We ran hybrid DFT (HSE06) on NdSc3O8 (Cm) and found that its electron band mass is 1.78 m0.

We ran DFT (r2SCAN) on a Nb dopant on a Sc site (site 1 of 3) in monoclinic Sc₃Zr (#12) (1 of 24 replaced) and found that its substitution energy E_sub is 0.2 eV.

We ran hybrid DFT (HSE06) on a neutral vacant Y site in tetragonal YRu₂Zn₂C (#123) (24-atom host supercell, chemical potentials taken from the elemental phases) (remark: doubtful: it includes the strain energy of another functional's geometry) and found that its ΔEf is 4.3 eV.

We ran DFT (r2SCAN) on a Br dopant on a Te site in rhombohedral Li₂PdTeO₆ (#146) (1 of 4 replaced) and found that its lattice parameter along the a axis is 5.119 Å, its unit-cell parameter c is 14.20 Å, its doped-site bond distance d_avg, averaged over the 6 nearest neighbours is 1.933 Å and its change in average atomic volume is -0.706 %.